Simulation summary

- initially bare cubic TaN(100), after replacing 1.3 N per nm² by O, 0.77 nm² cell: r²SCAN+rVV10 (remark: a rebuilt layer, which a real surface needn't reach; from a provisional projection; r2SCAN+rVV10's magnetism here may be an artefact; the starting surface has a lower form) average ICOHP of the O-Ta bonds for added O coordinated to 1 Ta -12.51 eV, avg. O-Ta bond order from ICOBI, added O on 1 Ta 1.98